Computed values

reaction Ru(dmpd)2* → Ru(dmpd)* + dmpd* on Ru(10-15) precovered with 5.9 NH per nm², 1.69 nm² cell, dmpd: 2,4-dimethylpentadienyl / harmonic transition-state theory on RPBE//rev-vdW-DF2 (remark: the layer rearranges into a higher form than its reference, and a lower one may exist; the search may have missed a lower arrangement of the layer; may be too fast, as any rise to the separated fragments isn't counted; DFT didn't follow the whole path; the reactant is unbound in this method, so this means little) / log10(k_f/s⁻¹) at 200 °C 13.0 / log10(k_f/s⁻¹) at 300 °C 13.1 / log10(k_f/s⁻¹) at 400 °C 13.1
Si(100)-(2×1), with one H on each dimer atom, etch step (*Si)Si(OH)3 + H2O(g) + H2O(g) → *SiH + H2O(g) + Si(OH)4(g) (H2O breaking the last Si-Si back bond, with a second H2O as the proton's relay; once the site has reacted with 2 H2O), 1.18 nm² cell / r2SCAN+rVV10 (remark: not checked against measurements) / coadsorption energy of the two molecules before reaction (negative = bound) -1.03 eV / reaction energy from the separated reactants to the separated products -1.10 eV / energy of the adsorbed products relative to the separated reactants, before desorption -1.88 eV / energy to desorb both gaseous products 0.78 eV